DFT results

## tetragonal As5Ca8P (space group I-4)
HSE06 results
density of states within about 0.4 eV of the Fermi energy: 0.552 states/eV per atom

## monoclinic Fe2Ir5Ni2 (space group C2/m)
LDA results
remark: not the ground state
magnetization M: 0.59 μB per atom

## Pt2SSe (space group P-4m2), Cl substituting for S, 1 in 8
MACE-MPA-0 (machine-learned potential) results
energy of substitution: 1.08 eV

## Cd2HgSe2Te (space group Cm)
PET-OMat-S (machine-learned potential) results
formation energy from the elements: -0.43 eV/atom

## Sr3Sn2O7 (space group Cmcm), Ag substituting for Sr (8-fold site), 1 in 6
MS0 results
computed largest spacing between adjacent energy levels near the Fermi level: 1.497 eV
computed occupied-unoccupied gap: 0.046 eV

## In2Te4S (space group C2/m)
PET-MAD-S 1.6+D3(BJ) (machine-learned potential) results
K0: 22 GPa

## monoclinic O5Sc6 (space group C2/m), (010) facet, 9.4 Å film
HSE06 results
density of states within about 0.2 eV of the Fermi energy: 0.455 states/eV per atom

## rhombohedral As2AuCs3K2 (space group R-3m)
PBEsol results
lowest optical-branch frequency at the BZ center (negative for an imaginary mode): 31.88 cm⁻¹

## monoclinic AlSi2Zr2 (space group C2/c)
PBEsol results
density of states within about 0.2 eV of the Fermi energy: 0.447 states/eV per atom
isotropic shear modulus μ (Hill approximation): 81.69 GPa
aggregate Young's modulus Y (VRH): 205.5 GPa
VRH Poisson's ratio: 0.258
polycrystalline longitudinal sound velocity: 6.884 km s⁻¹
polycrystalline shear wave velocity: 3.933 km s⁻¹

## triclinic HgSe2Zn (space group P1), neutral zinc-on-mercury antisite (Zn_{Hg}) (site 1 of 2), 32-atom cell, from the pure elements
PET-OMAD-S (machine-learned potential) results
formation energy E_f: -0.90 eV

## monoclinic SbSe2SnY4 (space group P2/m)
r²SCAN results
formation energy from the elements: -1.61 eV/atom

## YInAl4N6 (space group Cm), Sc substituting for Al (site 1 of 2), 1 in 12
PET-OMAD-S (machine-learned potential) results
energy of substitution: -0.09 eV

## rhombohedral NbNi5Sn5Zr4 (space group R3m)
r²SCAN results
a-axis length: 4.300 Å
c-axis lattice parameter: 52.71 Å

## Pt3Te2 (space group R32), (10-10) surface, 7.8 Å film
r²SCAN+SOC results
electron work function: 4.71 eV

## Nb2W2Mo (space group Fmm2), (110) surface, 6.5 Å film
r²SCAN results
surface energy: 3.26 J m⁻²

## trigonal Mg5P4Sr (space group P-3m1), (11-20) facet, 8.4 Å film
HSE06 results
computed E_gap: 2.00 eV